* cubic Mo₃Si (111) on rhombohedral Bi₂Se₃ (0001): r²SCAN+rVV10 (remark: this method failed a lab check: work of separation) work of separation W_sep 2.27 J/m²
* tetragonal Sr₄P₂O (001) on cubic BaSe (100): r²SCAN+rVV10 work of separation W_sep 1.05 J/m², shortest distance across the interface 3.01 Å, interface dipole Δ -0.0311 eV
* Fm-3m TiN(100) on I4/mmm SnF4(001): r²SCAN+rVV10 shortest distance across the interface 2.03 Å, interface dipole Δ -4.24 eV
* BN/MoSeTe bilayer: r²SCAN+rVV10 interlayer binding energy 16.8 meV Å⁻², d_interlayer 3.68 Å, interface dipole Δ -0.195 eV